First-principles data

Crystal  Space group  Case  Theory  Remark  Ionization potential [eV]
monoclinic MnV₂O₆  -  (101̄) facet, terminated by O over O and VO, from the bulk band edges  HSE06  -  6.94
Co1 O5 Zn4  #156  (112̄0) facet, terminated by Co1 O5 Zn4 over Co1 O5 Zn4, pattern: 2 of 2 that end so, from the bulk band edges  r²SCAN+U  -  5.77
Cs1 Ga1 Te2  #15  (001) facet, terminated by 2 Te over Cs, from the bulk band edges  HSE06  -  4.63
Mn3 Pr2 S12 Sb4  #2  (001) facet, terminated by Sb (out of SbS) over S, S, S, Sb, Pr, S, S, Mn, S, S, Pr, Sb, S, S, S, Mn, SbS and SbS, from the bulk band edges  r2SCAN  4f levels left out  4.27
Cs1 Mo2 O8 Y1  #13  (100) facet, terminated by a half-occupied layer of Cs over O, from the bulk band edges  HSE06  -  5.99
ordered CuIn₀.₅Ga₀.₅TeSe  #5  (110) facet, terminated by Te over Ga, from the bulk band edges  HSE06  -  5.28
Cs1 Cu1 S4  #19  (010) facet, terminated by S over CuS, from the bulk band edges  r²SCAN+rVV10  -  5.01
NiIrF6  P-31c  (0001) surface, ending in Ni over 3 F, from the bulk band edges  r2SCAN  -  8.01
Ag2 As1 F5 O1  #44  (110) facet, terminated by F over Ag, from the bulk band edges  HSE06  -  7.85
F5 Mn1  #62  (110) facet, terminated by 2 F over 3 F, from the bulk band edges  r²SCAN+rVV10  The electron affinity lies outside the usual range, so it may be wrong  9.74
Gd1 K1 O3 Pd1  #12  (001) facet, terminated by K over O, from the bulk band edges  r2SCAN  -  2.37
laihunite (Fe₃Si₂O₈)  -  (101) facet, terminated by O over O and SiO₂, from the bulk band edges  r²SCAN+U  -  6.59
B2 In1 O6 Sc1  #148  (101̄7) facet, terminated by a half-occupied layer of InO₂ over BO, from the bulk band edges  HSE06  -  8.32
Er1 Mn2 O5  #55  (100) facet, terminated by O over O and Er, from the bulk band edges  HSE06  4f levels left out  6.62
cubic Mg₂Ge  -  (110) facet, terminated by Mg₂Ge over Mg₂Ge, from the bulk band edges  HSE06  -  4.09
ordered W₀.₈₇₅Mo₀.₁₂₅Se₂  #187  (0001) facet, terminated by 4 Se over W₃Mo, from the bulk band edges  HSE06  -  5.21
Ca2 Fe1 Mn1 O5  #62  (001) facet, terminated by 2 O over O, from the bulk band edges  r²SCAN+U  -  5.50
Be2Sn2AsP3  C2  (11-1) surface, ending in P over Sn, from the bulk band edges  r2SCAN  -  5.31
heterosite FePO₄  -  (110) facet, terminated by a half-occupied layer of O over Fe, a half-occupied layer of O and P, from the bulk band edges  r²SCAN+U  -  8.52
SrLa2Ta2N6  I4/mmm  (101) surface, ending in TaN over N, from the bulk band edges  HSE06  -  3.83
spinel MnFe₂O₄  #227  (110) facet, terminated by a half-occupied layer of Fe over O, from the bulk band edges  HSE06  -  6.05
La5 Mo2 O12  #1  (010) facet, terminated by O (out of 4 O) over LaMo₂O₄, from the bulk band edges  HSE06  -  5.32
In1 Na1 O8 W2  #13  (010) facet, terminated by 4 O over NaIn, from the bulk band edges  r2SCAN  -  7.31
C₁₂H₁₆CaK₂N₁₂O₁₆  #12  (221̄) facet, terminated by HO (out of HON) over H (out of C₂H₂ON), CN (out of CHN), HO₂, a half-occupied layer of K₂C₂, HON, H (out of CHN), C₂HON (out of C₂H₂ON), N (out of HON) and CHON, from the bulk band edges  HSE06  -  7.43
ordered Cs₀.₇₅Na₀.₂₅Pb  #63  (110) facet, terminated by 2 Cs over Pb, from the bulk band edges  HSE06  -  2.33
As4 In2 Sn1 Zn1  #121  (001) facet, terminated by a half-occupied layer of In over 2 As, from the bulk band edges  r²SCAN+rVV10  -  4.61
Ba1 Ga2 O4  #36  (010) facet, terminated by Ba over BaO₂, from the bulk band edges  HSE06  -  5.54
Ag1 Nb1 Rb2 S4  #70  (001) facet, terminated by Rb over 2 S, from the bulk band edges  r²SCAN+rVV10  -  4.94
Cd1 Cu2 S4 Si1  #121  (103) facet, terminated by Cu over S, from the bulk band edges  r2SCAN  -  5.29
BeSnAsP  Cc  (20-1) surface, ending in P over Sn, from the bulk band edges  HSE06  -  5.50
Ag1 O8 W2 Y1  #12  (010) facet, terminated by Y over 2 O and W, from the bulk band edges  HSE06  -  6.04
Ba2 Ce1 O6 Pt1  #225  (111) facet, terminated by a half-occupied layer of Pt over BaO₃, from the bulk band edges  HSE06  -  5.35